DFT (PBEsol) predicts that a neutral germanium-on-silicon antisite defect (3-fold site) in Si₆C₅Ge [C222] (72-atom simulation cell) (remark: doubtful: the cell isn't fully relaxed) has a calculated gap between the highest occupied and lowest unoccupied levels of 0.056 eV.
HSE06 hybrid DFT predicts that MgCu2SnSe4 [I-4] has a calculated gap between the highest occupied and lowest unoccupied levels of 1.095 eV.
r2SCAN meta-GGA gives a neutral antimony vacancy defect (next to 4 In) in ordered In₀.₈₇₅Ga₀.₁₂₅As₀.₇₅Sb₀.₂₅ [Pm] (32-atom simulation cell) a calculated gap between the highest occupied and lowest unoccupied levels of 0.000 eV.
HSE06 hybrid DFT predicts that Au substituting for Mg (site 2 of 3) in Mg3MoO6 [R3] (4.76% Au) has a calculated gap between the highest occupied and lowest unoccupied levels of 1.016 eV, a net spin magnetization integrated over the cell of 1 μ_B and a largest single-site spin moment (m_max) of 0.540 μ_B.
r2SCAN meta-GGA predicts that Pb₃SnSe₃Te [Amm2] has a calculated gap between the highest occupied and lowest unoccupied levels of 0.067 eV.
r2SCAN meta-GGA predicts that Y₂Ru₃Ge₅ [C2/c] has a calculated gap between the highest occupied and lowest unoccupied levels of 0.000 eV.
DSH gives cobalt replacing gold (site 1 of 2) in potassium gold(III) chloride (KAuCl₄) [P2₁/c] (1/4 substitution) a calculated gap between the highest occupied and lowest unoccupied levels of 3.290 eV, a net spin magnetization integrated over the cell of 2 μ_B and a largest single-site spin moment (m_max) of 2.456 μ_B.
HSEsol predicts that germanium replacing arsenic in a sheet of AsP (Ge doping level: 12.5%) has a calculated gap between the highest occupied and lowest unoccupied levels of 1.108 eV, a net spin magnetization integrated over the cell of 1 μ_B and a largest single-site spin moment (m_max) of 0.211 μ_B.
HSE06 hybrid DFT predicts that lithium replacing magnesium (4-fold site) in magnesium boron nitride (Mg₃BN₃) [P4/mmm] (1/24 substitution) has a calculated gap between the highest occupied and lowest unoccupied levels of 0.000 eV.
DFT (PBEsol) gives tellurium replacing selenium (next to 1 Se) in lanthanum diselenide (LaSe₂) [P2₁/c] (1/16 substitution) a calculated gap between the highest occupied and lowest unoccupied levels of 0.000 eV.
rev-vdW-DF2 predicts that a neutral aluminum-on-antimony antisite defect (site 5 of 7) in In₂Ga₃Al₂Sb₇ [Imm2] (28-atom simulation cell) has a calculated gap between the highest occupied and lowest unoccupied levels of 0.000 eV.
BLYP predicts that zinc replacing aluminum (next to 4 P) in Al₄NP₃ [Amm2] (1/24 substitution) has a calculated gap between the highest occupied and lowest unoccupied levels of 0.000 eV.
HSEsol gives a neutral tantalum-on-niobium antisite defect (site 2 of 3) in ordered Ta₀.₂₅Nb₀.₇₅P [Cm] (24-atom simulation cell) a calculated gap between the highest occupied and lowest unoccupied levels of 0.021 eV.
r2SCAN+D3(BJ) predicts that a neutral indium vacancy defect in ordered In₀.₂₅Ga₀.₇₅N [P-4m2] (32-atom simulation cell) has a calculated gap between the highest occupied and lowest unoccupied levels of 0.000 eV.
r2SCAN meta-GGA predicts that a neutral phosphorus vacancy defect (site 2 of 3) in In₂NP [Cm] (36-atom simulation cell) has a calculated gap between the highest occupied and lowest unoccupied levels of 0.000 eV.
DFT (PBEsol) predicts that arsenic replacing nitrogen (site 1 of 3) in Ga₃AlN₃P [Pm] (1/12 substitution) (remark: doubtful: the k-points may have missed a band edge, or a crossing of bands) has a calculated gap between the highest occupied and lowest unoccupied levels of 0.139 eV.
r2SCAN meta-GGA predicts that a neutral Ga vacancy (site 1 of 4) in Ga4AlAs4Sb [R3m] (30-atom cell) has a calculated gap between the highest occupied and lowest unoccupied levels of 0.000 eV.
r2SCAN meta-GGA predicts that TaRhCuGa [F-43m] has a calculated gap between the highest occupied and lowest unoccupied levels of 0.080 eV.
DFT (PBEsol) gives the neutral arsenic self-interstitial in TlMnAsI₆ [P312] (27-atom simulation cell) a calculated gap between the highest occupied and lowest unoccupied levels of 0.404 eV.
GFN1-xTB (tight binding) predicts that zirconium triselenide (ZrSe₃) [P2₁/m] has a calculated gap between the highest occupied and lowest unoccupied levels of 0.131 eV.
rMS-RPBEl predicts that a neutral chlorine vacancy defect (site 3 of 3) in titanium(III) chloride (TiCl₃) [C2/c] (32-atom simulation cell) has a calculated gap between the highest occupied and lowest unoccupied levels of 0.000 eV.
HSE06 hybrid DFT predicts that nitrogen replacing oxygen (4-fold site) in BaCoSe₂O₈ [R-3] (1/24 substitution) has a calculated gap between the highest occupied and lowest unoccupied levels of 1.744 eV, a net spin magnetization integrated over the cell of 10 μ_B and a largest single-site spin moment (m_max) of 3.143 μ_B.
HSE06 hybrid DFT gives lead replacing indium (site 1 of 3) in In₃Ga₃As₂Sb₄ [P3m1] (1/9 substitution) a calculated gap between the highest occupied and lowest unoccupied levels of 0.000 eV.
r2SCAN meta-GGA gives Na substituting for Sn in rock-salt SnTe [Fm-3m] (1 in 16) a calculated gap between the highest occupied and lowest unoccupied levels of 0.000 eV.